Simulation summary

Q: What does r²SCAN give for zinc-blende CoN (pressure: 9 GPa)?
A: The average volume per atom is 9 Å³ per atom.

Q: What does MACE-MPA-0 (machine-learned potential) give for SeZr₂ (P6₃/mmc)?
A: The lowest zone-center optical phonon frequency (negative if imaginary) is 68.67 cm^-1.

Q: What does r²SCAN give for AlB₂GaN₄ (Pm) (+1.5% equibiaxial strain in (010))?
A: The lattice parameter a is 4.691 Å, the unit-cell edge length b is 2.810 Å, the lattice constant c is 5.114 Å, the crystallographic density D_x is 4.294 g/cm3, the mean NN distance is 1.679 Å and the shortest bond length from N to its first coordination sphere is 1.561 Å.

Q: What does r²SCAN give for Li₂NbO₆Ta (Amm2) (+0.5% equibiaxial strain in (001))?
A: The distance from tantalum to the furthest atom in its first coordination sphere is 1.977 Å and the out-of-plane strain ε_⊥ for the (001) orientation is -0.638 %.

Q: What does GLLB-SC give for Ge₂O₇Y₂ (C2/m) (+1% equibiaxial strain in (001))?
A: The calculated lowest direct bandgap is 7.290 eV.

Task: estimate the r²SCAN result for AgO₃Ta (C2/m) (-0.8% equibiaxial strain in (010)).
Answer: lattice parameter a 9.447 Å, unit-cell edge length b 8.417 Å, lattice constant c 7.157 Å, crystallographic density D_x 7.882 g/cm3, mean NN distance 1.954 Å and shortest bond length from O to its first coordination sphere 1.807 Å
Measurements on unstrained AgO3Ta (perovskite type) find a density of 9.244 g/cm³ (X-ray cell volume).

Q: What does PET-MAD-S 1.6 (machine-learned potential) give for Cu₆SiZn (P6̄m2)?
A: The lowest zone-center optical phonon frequency (negative if imaginary) is 93.33 cm^-1.

Task: estimate the PET-MAD-S 1.6 (machine-learned potential) result for Al₅P₄Sb (Imm2).
Answer: compression modulus 72 GPa

Task: estimate the r²SCAN result for MgSnZn (P6₃mc).
Answer: room-temperature resistivity 29 uOhm cm

Q: What does PET-OMat-S (machine-learned potential) give for Al₅RhTi (P4/mmm)?
A: The lowest zone-center optical phonon frequency (negative if imaginary) is 160.9 cm^-1.

Task: estimate the HSE06 result for Pb2HgSeTe2 (P1).
Answer: average volume per atom 33 Å³ per atom

Task: estimate the r²SCAN result for BeSnPAs (I212121).
Answer: effective mass of electrons 0.32 m0

Q: What does r2SCAN+SOC give for CGaY₂ (R3̄m)?
A: The ΔH_f is -0.5 eV atom⁻¹.

Q: What does PBEsol give for NbSnZr (I4/mmm) (+3% equibiaxial strain in (110))?
A: The mean density of states in a window of roughly ±0.2 eV centred on E_F is 0.600 states/eV per atom, the elastic strain energy is 35.61 meV/atom and the mean in-plane normal stress in the tension-positive convention is 8.546 GPa.

Q: What does HSE06 give for GeSnTe₂ (Pm)?
A: The average volume per atom is 31 Å³ per atom.

Q: What does WC give for Ir₄SSb₄Se₃ (R3)?
A: The calculated lowest direct bandgap is 1.413 eV.